{"compound": "CaZrWO6", "space_group": "P312", "method": "hybrid DFT (HSE06)", "formation energy from the elements [eV atom⁻¹]": -2.92}
{"compound": "Co4Rh5Zn", "space_group": "P4/mmm", "method": "MACE-MPA-0 (machine-learned potential)", "formation energy from the elements [eV atom⁻¹]": 0.00}
{"compound": "WIr₂Co", "space_group": "Amm2", "method": "DFT (LDA)", "remark": "doubtful: it includes the strain energy of another functional's geometry", "formation energy from the elements [eV atom⁻¹]": -0.26}
{"compound": "Pt₃PdNi₄", "space_group": "Pmm2", "method": "MACE-MPA-0 (machine-learned potential)", "formation energy from the elements [eV atom⁻¹]": -0.03}